Q: What does harmonic transition-state theory on r2SCAN+rVV10//rev-vdW-DF2 give for the formation of SiCl$_{2}$SiCl$_{3}$* and Cl* from Si$_{2}$Cl$_{6}$* on the Co/Si-terminated CoSi(100) slab with CO preadsorbed at a surface density of 3.4 nm⁻² (1.17 nm² cell) (remark: the same calculation in rev-vdW-DF2 missed its lab check on clean surfaces' barriers; the slab's lower magnetic state isn't used; may be too fast, as any rise to the separated fragments isn't counted)?
A: The log₁₀ of the forward rate constant k$_{f}$ (s⁻¹) at 200 °C is 11.5, the log₁₀ of the forward rate constant k$_{f}$ (s⁻¹) at 300 °C is 11.6 and the log₁₀ of the forward rate constant k$_{f}$ (s⁻¹) at 400 °C is 11.8.

Q: What does harmonic transition-state theory on rev-vdW-DF2 give for the splitting of surface-bound SiH$_{3}$N(CH$_{3}$)$_{2}$ into adsorbed SiH$_{2}$N(CH$_{3}$)$_{2}$ and one hydrogen adatom on the silicon-terminated (10$\bar{1}$2) face of TaSi$_{2}$ precovered with 15.7 fluorine atoms per square nanometer (1.53 nm² cell) (remark: this method missed its lab check on clean surfaces' barriers; the surface itself rearranges; the layer rearranges into a lower form than its reference; it may split as it lands; the layer has a lower arrangement that the search missed; the barrier may be too high, as the path starts above the reactants' lowest state; counts from the reactant's rearranged layer; the top may be too high, as its layer is in a higher form than the reactant's; the search may have missed a lower arrangement of the layer; may include a further rebuilding of the surface; may be too fast, as any rise to the separated fragments isn't counted)?
A: The log₁₀ of the forward rate constant k$_{f}$ (s⁻¹) at 200 °C is 3.5, the log₁₀ of the forward rate constant k$_{f}$ (s⁻¹) at 300 °C is 5.1 and the log₁₀ of the forward rate constant k$_{f}$ (s⁻¹) at 400 °C is 6.2.

Task: estimate the harmonic transition-state theory on rev-vdW-DF2 result for surface Al(CH$_{3}$)$_{2}$Cl splitting into Al(CH$_{3}$)Cl and CH$_{3}$, all adsorbed, on Al/Ni-terminated NiAl(110) precovered with 2.4 acac per nm² (1.64 nm² cell, acac: acetylacetonate) (remark: this method missed its lab check on clean surfaces' barriers; the saddle has no imaginary mode on a rigid slab; may be too fast, as any rise to the separated fragments isn't counted).
Answer: log₁₀ of the forward rate constant k$_{f}$ (s⁻¹) at 200 °C 6.9, log₁₀ of the forward rate constant k$_{f}$ (s⁻¹) at 300 °C 7.9, log₁₀ of the forward rate constant k$_{f}$ (s⁻¹) at 400 °C 8.6 and log₁₀ of the reaction probability per gas-surface collision at 300 °C, without blocking by the layer -1.6

Q: What does harmonic transition-state theory on optB88-vdW//rev-vdW-DF2 give for the reaction SiCH2CHCH2* → CH2CHCH2* + Si* on Ni/Si-terminated NiSi(010) (axes b < a < c) (remark: the same calculation in rev-vdW-DF2 missed its lab check on barriers; the barrier may be too low, as DFT didn't follow the whole path)?
A: The log₁₀ of the forward rate constant k$_{f}$ (s⁻¹) at 200 °C is 7.3, the log₁₀ of the forward rate constant k$_{f}$ (s⁻¹) at 300 °C is 8.5, the log₁₀ of the forward rate constant k$_{f}$ (s⁻¹) at 400 °C is 9.3 and the log10 of the backward rate constant in site⁻¹ s⁻¹ at 300 °C and unit coverages is 8.1.